Calculated properties

Be4CdS3Se2(11-20) surface in R3m, film 5.4 angstroms in thickness; r2SCAN+D4 (remark: doubtful: it includes the strain energy of another functional's geometry); surface formation energy 0.55 J m⁻²